Simulation summary

zinc-blende silicon carbide (-0.5% biaxial strain in the (001) plane) was studied in Tersoff (force field), where its strain energy E_s equals 0.683 meV per atom and its ⟨σ_∥⟩ (tension positive) equals -2.124 GPa.
cubic Ni1 Sb1 Y1 in F4̄3m (+1.5% uniaxial strain along [001]) was studied in DFT (LDA), where its strain energy E_s equals 2.684 meV per atom and its uniaxial stress (tension positive) equals 2.932 GPa.
wurtzite lithium iodide (+1.5% shear strain between [11-20] and [0001]) was studied in BLYP, where its strain energy E_s equals 0.127 meV per atom and its shear stress τ equals 0.082 GPa.
Within PET-OMat-S (machine-learned potential), zinc-blende ZnSe in F4̄3m (-0.8% uniaxial strain along [001]) is found to have a strain energy E_s of 0.213 meV per atom and a uniaxial stress (tension positive) of -0.363 GPa.
Within MACE-MPA-0 (machine-learned potential), zinc-blende beryllium selenide (-2.4% uniaxial strain along [110]) is found to have a strain energy E_s of 4.165 meV per atom and a uniaxial stress (tension positive) of -3.167 GPa.
Within GFN1-xTB (tight binding), fcc Ir in Fm-3m (+2.25% shear strain between [001] and [110]) is found to have a strain energy E_s of 3.430 meV per atom and a shear stress τ of 2.979 GPa.
tetragonal As2 B1 Ga1 in P4̄m2 (-1.2% biaxial strain in the (001) plane) was studied in DFT (r2SCAN), where its strain energy E_s equals 3.225 meV per atom and its ⟨σ_∥⟩ (tension positive) equals -2.421 GPa.
Within SevenNet-l3i5 (machine-learned potential), breithauptite (NiSb) in P63/mmc (+3% uniaxial strain along [0001], other dimensions held) is found to have a strain energy E_s of 7.482 meV per atom and a uniaxial stress (tension positive) of 4.367 GPa.
Within DFT-PBEsol, tetragonal Cd1 Mg1 S2 in P4̄m2 (+3% biaxial strain in the (001) plane) is found to have a strain energy E_s of 5.610 meV per atom and a ⟨σ_∥⟩ (tension positive) of 1.265 GPa.
Within DFT-PBE, zinc-blende ZnS in F4̄3m (-1.2% biaxial strain in the (001) plane) is found to have a strain energy E_s of 1.901 meV per atom and a ⟨σ_∥⟩ (tension positive) of -1.096 GPa.
hexagonal close-packed zinc (+3.6% uniaxial strain along [11-20], other dimensions held) was studied in DFT-PBEsol (remark: doubtful: the k-mesh, or the interpolation on it, may be too coarse), where its strain energy E_s equals 9.525 meV per atom and its uniaxial stress (tension positive) equals 5.627 GPa.
trigonal Ga3 Pt2 in P3̄m1 (+1.5% biaxial strain in the (0001) plane, other dimensions held) was studied in PET-MAD-S 1.6 (machine-learned potential), where its strain energy E_s equals 6.622 meV per atom and its ⟨σ_∥⟩ (tension positive) equals 4.133 GPa.
Within PBE+D3(BJ), 2H-tin disulfide (-2.25% uniaxial strain along [1-100], other dimensions held) is found to have a strain energy E_s of 5.071 meV per atom and a uniaxial stress (tension positive) of -3.080 GPa.
trigonal Ga1 In1 N2 in P3m1 (-2% biaxial strain in the (0001) plane) was studied in GFN1-xTB (tight binding), where its strain energy E_s equals 6.085 meV per atom and its ⟨σ_∥⟩ (tension positive) equals -3.387 GPa.
Within MACE-MPA-0 (machine-learned potential), alpha-tungsten (+2% biaxial strain in the (111) plane) is found to have a strain energy E_s of 21.03 meV per atom and a ⟨σ_∥⟩ (tension positive) of 10.16 GPa.
Within EAM (force field), hcp rhenium (+3% biaxial strain in the (10-10) plane) is found to have a strain energy E_s of 51.30 meV per atom and a ⟨σ_∥⟩ (tension positive) of 18.14 GPa.